First-principles data

r²SCAN+D4 run on AlRhTe4 (aluminum rhodium telluride) in P2/m, #10 finished: B_0 = 58 GPa
r2SCAN meta-GGA run on Ba11SrLu23AgO48 in P1, #1 finished: mass per unit volume = 8.62 g/cm^3, formation energy ΔE_cp relative to the most competing phases = 57 meV/atom, cohesive energy = 6.55 eV/atom
r2SCAN meta-GGA run on Zr5Pd5Cu2Au8 in P2/c, (010) surface (remark: on (010), with the saddle 0.05 eV below the gas) finished: energy barrier for dissociating gaseous H2 on the surface (r²SCAN) = 0 eV
r2SCAN meta-GGA run on CuBe2AlS4 (copper beryllium aluminum sulfide) in Pmn2_1, #31 finished: magnetization M = 0.00 Bohr magnetons per atom